Simulation summary

r2SCAN predicts that rhombohedral Li₂Zr₅N₇ (R3m, No. 160) has a ρ_calc of 5.81 g/cc and a density of states at the Fermi level of 0.11 per eV per atom.

PBE predicts that Fe2(PO4)F3 (C2) has a ρ_calc of 2.04 g/cc, an energy above the convex hull of competing phases of 71 meV/atom and a crystal binding energy relative to isolated atoms of 4.83 eV atom⁻¹.

r2SCAN+rVV10 gives pseudobrookite cobalt dititanate a ρ_calc of 4.32 g/cc, an energy above the convex hull of competing phases of 9 meV/atom and a crystal binding energy relative to isolated atoms of 6.47 eV atom⁻¹.

r2SCAN predicts that tetragonal GeMoO₄ (I4₁/a, No. 88) has a ρ_calc of 5.13 g/cc, an energy above the convex hull of competing phases of 296 meV/atom and a crystal binding energy relative to isolated atoms of 5.15 eV atom⁻¹.

r2SCAN predicts that tetragonal FeAuI₄ (I-4, No. 82) has a ρ_calc of 5.40 g/cc and a crystal binding energy relative to isolated atoms of 2.42 eV atom⁻¹.

r2SCAN gives trigonal CsMnPO₄ (P-3, No. 147) a ρ_calc of 3.86 g/cc and a crystal binding energy relative to isolated atoms of 5.06 eV atom⁻¹.

r2SCAN predicts that cubic Ni₂AlSi (Fm-3m, No. 225) has a ρ_calc of 6.42 g/cc, a crystal binding energy relative to isolated atoms of 4.93 eV atom⁻¹ and a density of states at the Fermi level of 0.28 per eV per atom.

r2SCAN predicts that hexagonal Tl₄Mo₃Se₃ (P6₃/m, No. 176) has a ρ_calc of 8.45 g/cc, an energy above the convex hull of competing phases of 89 meV/atom and a crystal binding energy relative to isolated atoms of 3.60 eV atom⁻¹.